| Formula | Space group | Case | Method | Remark | Result |
|---|---|---|---|---|---|
| amorphous indium gallium oxide with an atomic In:Ga ratio of 3:1 | - | Ga atom (with a share of the trapped electrons; neighbours O at 1.88, 1.88 and 2.00 Å; nearest metal In at 2.67 Å; 1.7 Å from the defect) at an O vacancy holding one H (charge -1; as H on metal; the missing O was bonded to 3 In and 1 Ga; nearest metals Ga at 1.7 Å, In at 1.9 Å, In at 2.4 Å, In at 2.5 Å and In at 3.6 Å) | r²SCAN | not checked against measurements; a learned potential made the glass; it may ionize in a larger cell; metals trap two of the electrons, and in HSE06 such forms are almost never as stable as charge +1; without the cell's charged background, about 0.2 eV higher per unit of positive charge; with the core hole its sign may differ | Ga 1s XPS binding energy shift (initial-state approximation) referenced to the mean of all Ga sites in the defect-free film 0.24 eV; Ga 1s BE shift (initial state only, same atom, defective minus pristine) -0.15 eV |
| Al diffusion along the Σ13 (31-40)[0001] symmetric tilt grain boundary in hcp Ru | - | - | GGA-PBEsol | the same calculation in r2SCAN missed its lab check | substitutional Al energy relative to the most stable Al site there 0.00 eV; ΔE(Al_Ru–V_Ru) vs. the lowest-energy Al configuration there 1.30 eV; energy difference between the Al interstitial or interstitialcy and the most stable state of Al there 1.91 eV |
| hafnium zirconate | Pc, monoclinic | yttrium on the hafnium site, polar orthorhombic phase, Hf and Zr in alternate (001) planes, charge 0, spin 1/2, about C1 symmetry, nucleus: Zr with 7 O at 2.05 to 2.23 Å, 3.16 Å from the atom with the most spin | HSE | a lower, rearranged state exists; the defect's images may have set the spin's place; the isotropic part lacks core polarization | Zr-91 spin-dipolar hyperfine constant A_dip (A∥ = A_iso + 2A_dip) -0.35 MHz |
| the gas-phase abstraction Nb(CH3)3Cl2 + SiCl3 → Nb(CH3)3Cl + SiCl4 | - | - | ωB97X-D3(BJ) | - | Nb–Cl bond distance (reacting bond, first reactant) 2.32 Å; Mayer bond order in reactant 1 of the Nb–Cl bond involved in the reaction 1.15; Nb Hirshfeld charge (first reactant) 0.79 e |
| Ru(Me-amd)2(CO)2 adsorbed on Al-terminated RuAl(100) precovered with 14.9 Al per nm² | - | 1.61 nm² cell, Me-amd: N,N'-dimethylacetamidinate | rev-vdW-DF2 | the surface itself rearranges; the layer is metastable | carbon–carbon bond length in the adsorbate 1.49 Å; longest intra-adsorbate Ru-C bond length 2.17 Å; longest intra-adsorbate C-O bond length 1.53 Å |
| near-interface V_O–F defect in the a-Al2O3/β-Ga2O3(-201) stack | - | 6.0 Å deep, β-Ga2O3 side of interface 1 | HSE | one site in one model; not checked against measurements | binding energy (positive if bound) relative to interstitial F 4.5 Å into the β-Ga2O3 (Fermi level at the VBM of β-Ga2O3) 4.36 eV; binding energy (positive if bound) relative to interstitial F 4.5 Å into the β-Ga2O3 (Fermi level at mid-gap of β-Ga2O3) 4.36 eV; binding energy (positive if bound) relative to interstitial F 4.5 Å into the β-Ga2O3 (Fermi level at the CBM of β-Ga2O3) 2.41 eV |
| H-covered Ge(111) with one adatom bound to each topmost Ge | - | etch step (*Ge)GeH2(OH) + HCl(g) → *GeH + GeH2Cl(OH)(g) (HCl breaking the last Ge-Ge back bond), simulation box with 1.25 nm² in-plane area | r2SCAN+rVV10 | - | interatomic distance between the newly bonded Ge and H atoms in the product 1.54 Å |
| vapor-phase oxidative addition (OA) step Pt(CH3)2(CO) + CH3OH → PtH(CH3O)(CH3)2(CO) | - | - | r2SCAN-D4//ωB97X-D3(BJ) | the same calculation in ωB97M-V missed its lab check on transition metals' reaction enthalpies; a species has a lower, rearranged form; the path may end in a higher isomer of the product | enthalpy of reaction at 298 K 29.4 kJ mol⁻¹ |
| Ir48Ta12N40 (amorphous) | - | liquid-quenched, without atomic vibrations | r2SCAN + Kubo-Greenwood on PBEsol geometries | this method missed its lab check on glasses; some light atoms bonded to each other; its elements have begun to separate, so it may depend on the cell's size; not fully relaxed; a learned potential made the glass | electrical resistivity in the T → 0 limit 236 μΩ-cm |
| H-covered Si(110) with one adatom bound to each topmost Si | - | etch step Cl2(g) → Cl (on the site's neighbour Si) + Cl (on the site's own Si), with the surface's Si-Si parted (the first reaction of Cl2 near the Si-Si back bond of (*Si)(*SiH)2SiH), simulation box with 1.25 nm² in-plane area | HSE06-D3(BJ)//r2SCAN+rVV10 with a ωB97M-V cluster correction | r2SCAN+rVV10 missed its lab check on barriers; another bond may react more easily | energy barrier from the adsorbed reactants to the transition state 1.18 eV; saddle-point energy relative to the separated-reactant asymptote 1.03 eV; Ea (reverse) 3.75 eV; overall barrier height (largest energy of any state relative to any preceding state) 1.18 eV |
| solid C6H18AsCl2NSi2 (SMILES C[Si](C)(C)N([As](Cl)Cl)[Si](C)(C)C) | - | P-1 molecular crystal with 2 formula units in the primitive unit cell | r2SCAN-D4//rev-vdW-DF2 | the same calculation in rev-vdW-DF2 missed its lab check on differences between like compounds | static sublimation energy without vibrational contributions 84.8 kJ mol⁻¹; enthalpy of sublimation at 298 K 81.2 kJ mol⁻¹; DFT-D4 dispersion term in the electronic sublimation energy 55.9 kJ mol⁻¹ |
| low-cristobalite SiO2(101) (single-silanol coverage: 4.9 nm⁻²) | - | band of the O-H stretch of weakly hydrogen-bonded OH bonded to Si (the higher in wavenumber of 2 such; 2 modes per cell) at the reacting site before the step O-H* + GaMe3 → O-GaMe2* + CH4, computational cell 1.6 nm² in area | GGA-PBEsol | not checked against measurements | absolute IR intensity A per cell (E-field perpendicular to the surface) 3.4 km/mol |
| amorphous In-Ga-Zn oxide (In:Ga:Zn = 2:3:1) | - | O atom (bonded to 2 Ga and 1 Zn; 3.37 Å from the defect) at interstitial H (charge -1; as a hydroxyl; nearest metals Ga at 2.3 Å, Zn at 2.5 Å, Zn at 2.8 Å, Ga at 2.9 Å and In at 2.9 Å) | r²SCAN | not checked against measurements; a learned potential made the glass; it may ionize in a larger cell; metals trap two of the electrons, and in HSE06 such forms are almost never as stable as charge +1; without the cell's charged background, about 0.2 eV higher per unit of positive charge; with the core hole its sign may differ | O 1s XPS binding energy shift (initial-state approximation) referenced to the mean of all O sites in the defect-free film -0.29 eV; O 1s BE shift (initial state only, same atom, defective minus pristine) -0.01 eV |
| C2/m β-Ga2O3 with 4.17% Ta-for-Ga substitution (1.6×10²¹ dopants per cm³) | - | periodic supercell, dopant charge state q = 0, site next to 6 O, undoped r2SCAN cell parameters, site point group m, SOC not included | LAK on r2SCAN geometries | not checked against measurements | doped-to-undoped band velocity ratio at the Fermi surface, corrected for supercell band folding 0.96; Bloch character of the unfolded band at the Fermi energy 95 %; Ta-projected weight of the band at EF 2.4 %; projected weight of the undoped band on the atom to be replaced, at the Fermi surface 2.1 % |
| pristine TiN(100) | - | surface Ti atom (bonded to 5 N, and to Cl of the adsorbate; level with the adsorbate-free surface's top heavy atom; one of 3 alike) beside reacted GaCl3 (split into ClGa (on Ti) and 2 × Cl (on Ti)), surface coverage 0.86 nm⁻² | r2SCAN+rVV10 | other products may be lower | min. Ti-N bond distance 2.11 Å; longest Ti–N bond length 2.13 Å; bond length between surface Ti and adsorbate Cl 2.44 Å |
| β-Si3N4(0001) with surface densities of 6.0 nm⁻² for NH2 and 6.0 nm⁻² for NH | - | band of the antisymmetric Si-N stretch of N bonded to Hf and two Si (one mode per cell) at the reacting site after the step N-HfCl2(NH2)* + NH3 → N-HfCl(NH2)2* + HCl (earlier: HfCl4 binds at N-H and loses Cl as HCl, then NH3 replaces the grafted group's Cl with NH2, releasing HCl), computational cell 1.5 nm² in area | GGA-PBEsol | not checked against measurements; the product may have lower forms; rough, from few k-points | sum of the two in-plane components of the infrared intensity per cell 810 km/mol |
| the aqueous cleavage of the Ti-N bond of TiF3-NH2 (a cluster model of the oxidised surface of a nitride of Ti) by H2O2 (keeping its O-O bond) | - | 3 further explicit waters, etchant at 1 mol/L, a path on which the metal first binds the new group | ωB97M-V/SMD//B3LYP-D4 | this method missed its lab check; the change with temperature is unreliable; the metal has fewer neighbors than in many solids, so may react far more easily than its film; the metal may hold too few waters; ωB97M-V's barriers on metals are below measured ones | free energy of activation ΔG_act (80 °C, max. rise from reactants or any prior minimum) 44.8 kJ mol⁻¹; common logarithm of the transition-state theory (TST) rate per bond per second in 1 molar etchant at 80 °C 6.2 |
| amorphous Ga-Zn oxide (Ga:Zn = 1:5) | - | O atom (bonded to 1 Ga and 2 Zn; to 1 Ga and 3 Zn without the defect; 1.54 Å from the defect) at interstitial H (charge -1; as a hydroxyl; nearest metals Ga at 2.2 Å, Ga at 2.5 Å, Zn at 2.6 Å, Zn at 2.6 Å and Zn at 2.9 Å) | r²SCAN | such values missed their lab check; a learned potential made the glass; it may ionize in a larger cell; metals trap two of the electrons, and in HSE06 such forms are almost never as stable as charge +1 | nuclear quadrupole coupling constant C_Q of ¹⁷O -3.49 MHz; electric-field-gradient (EFG) asymmetry η 0.66 |
| the reaction MoO(CH2CHCH2)* → MoO* + CH2CHCH2* on Mo(111) | - | - | rev-vdW-DF2 | DFT didn't follow the whole path | breaking Mo-C bond distance at the TS 2.28 Å; magnitude of the TS imaginary frequency with the slab atoms held fixed 264 cm^-1; net Bader charge of the adsorbate at the transition state -1.25 e; zero-point energy correction to the forward activation energy -0.04 eV |
| distorted cubic TaN(100) without adsorbates | - | surface Ta atom (bonded to 5 N, and to C of the adsorbate; 0.6 Å below the adsorbate-free surface's top heavy atom; one of 2 alike) beside reacted CF2 (split into C (on N and Ta) and 2 × F (on Ta)), surface coverage 0.65 nm⁻² | RPBE ΔSCF on r2SCAN+rVV10 geometries | its lab check passed, but had no case like this; the thin slab distorts; the surface is metastable, as it has a lower form; the slab is probably too thin, so it may be 0.4 eV off; its calibration, in a metal, may not carry over; other products may be lower | Ta 4f7/2 BE (vs. EF, one-point calibration to experiment) 23.85 eV |
| surface-fluorinated β-Ga2O3(010), 11.6 F nm⁻² | - | ligand transfer F* + B(NMe2)3 → NMe2* + BF(NMe2)2, which hands NMe2 to a top Ga atom (originally bonded to 3 F and 2 O), periodic surface cell, 1.37 nm² in area | RPBE//r2SCAN+rVV10 | not checked against measurements; the surface is metastable, as it has a lower form | E_ads of the reactant prior to reaction (more negative = stronger binding) 0.66 eV; E_rxn, isolated reactants to isolated products -0.81 eV; ΔE_rxn (separated reactants → adsorbed products, before desorption) -0.10 eV; reaction energy of the product desorption step -0.71 eV |
| clean Co(0001) | - | ordered monolayer of the carboxylic acid C12H25NO2 (R-COOH → RCOO* + ½ H2, R = 11-aminoundecyl) | rev-vdW-DF2 | this kind of calculation missed its lab check | coverage Γ of lowest E per molecule (tested at 3.81, 4.76 and 5.44) 4.76 molecules/nm² |
| SiH2Cl2* → SiHCl2* + H* over Si-terminated NiSi2(111) in the presence of 1.7 PF3 per nm² | - | slab area 1.15 × 10⁻¹⁴ cm² per cell | rev-vdW-DF2 | this method missed its lab check on clean surfaces' barriers; an adsorbed state may be short-lived | forward barrier Ea,fwd, referenced to the adsorbed reactant 0.47 eV; reverse activation barrier from the separately adsorbed products 1.36 eV |
| amorphous indium zinc oxide with an atomic In:Zn ratio of 1:2 | - | Zn atom (bonded to 5 O; to 4 O without the defect; 2.31 Å from the defect) at an O vacancy (charge +2; the missing O was bonded to 1 In and 3 Zn; nearest metals Zn at 1.9 Å, Zn at 2.3 Å, In at 2.3 Å, Zn at 2.6 Å and Zn at 2.9 Å) | r²SCAN | not checked against measurements; a learned potential made the glass; without the cell's charged background, about 0.2 eV higher per unit of positive charge; with the core hole its sign may differ | Zn 1s XPS binding energy shift (initial-state approximation) referenced to the mean of all Zn sites in the defect-free film 0.24 eV; Zn 1s BE shift (initial state only, same atom, defective minus pristine) -0.09 eV |
| aqueous-phase silicon–nitrogen bond scission by two HF in silicon nitride modeled as the Si(NH2)F2-NHSiH3 cluster | - | 3 more waters included explicitly, 1 mol dm⁻³ etchant with its components already associated, proceeds associatively | PBE0-D3(BJ)/SMD//B3LYP-D4 | this method missed its lab check; no saddle was found, so a constrained structure stands in for it | Gibbs free energy change at 25 °C on going from the separated reactants to transition state 4 (breaking of the Si-N bond) -55.8 kJ mol⁻¹ |
| amorphous oxide with a metal composition of In:Ga:Zn = 1:4:1 | - | Ga atom (bonded to 5 O at 1.86 to 2.06 Å), quenched, defect-free, sample ID 6 | LAK on r2SCAN geometries | such values missed their lab check; a learned potential made the glass | ⁷¹Ga C_Q -15.5 MHz |
| ordinary Si–Si bond with 2 extra Cl atoms near the SiO2/Si(001) interface, with the SiO2 nitrided | - | distance from interface 1 into the Si: 1.2 Å | r²SCAN | one site in one model; one charge is only metastable; includes a wider rearrangement of the stack; the defect moves or rebonds away from this site; the same calculation in HSE06 missed its lab check | Fermi energy relative to the Si VBM at which charge states +2 and 0 are equally stable -0.29 eV |
| non-crystalline GeS2 | - | reaction S-S + H2O → S-OH + H-S of one molecule with one S-S bond, one 2.06 Å site chosen for a low transition-state energy, attacked S having 1 S and 1 Ge nearest neighbours, leaving S having 1 S and 1 Ge, at an angle of 100° to the bond | PBE0-D3(BJ) on r2SCAN+rVV10 geometries | a learned potential made the glass | calculated Eg (Γ point, unreacted cell without the molecule) 2.79 eV; calculated supercell band gap at Γ with the unreacted molecule nearby 2.81 eV; calculated band gap Eg of the simulation cell (Γ point, product) 2.82 eV |
| nickel interstitial in hydrogenated SiCN glass, 39 at.% hydrogen | - | charge: 0, configurational average over supercells | HSE06 on r2SCAN geometries | not checked against measurements; the glass is a bond-switching model | effective migration barrier over 10 Å, measured from the lowest site 1.78 eV |
| unsaturated bond on a Si atom bonded to three other Si atoms, close to the interface of HfO2 on Si(001) | - | 0.6 Å into the Si from interface 1, the upper (001) face of Si against HfO2, total charge 0, reaction: Si-F + H2O → Si-OH + HF | HISS | one path at one site in one model; the bonds that change differ from those named; an end point may not be fully relaxed; the path dips below its end; not checked against measurements | ΔE = E_final − E_initial 0.53 eV |
| hydroxylated m-HfO2(-111) with 2.3 terminal and 2.3 bridging OH groups per nm² | - | band of the symmetric C-H stretch of CH3 bonded to S (one mode per cell) at the reacting site after the step OH* + MeSO3H → O3SMe* + H2O, computational cell 1.3 nm² in area | GGA-PBEsol | not checked against measurements; the product may have lower forms | absolute IR intensity A per cell (E-field perpendicular to the surface) 0.1 km/mol |
| gaseous InMe2(OCH2CF3) | - | name: dimethyl(2,2,2-trifluoroethoxo)indium | binary-encounter-Bethe (BEB) theory on G0W0 levels//ωB97X-D3(BJ) | not checked against measurements | total cross section for ionization by electron impact at 10 eV 0.0250 Å²; total cross section for ionization by electron impact at 12 eV 0.574 Å²; total cross section for ionization by electron impact at 15 eV 1.83 Å²; total cross section for ionization by electron impact at 20 eV 5.39 Å²; total cross section for ionization by electron impact at 30 eV 11.4 Å²; total cross section for ionization by electron impact at 50 eV 17.4 Å² |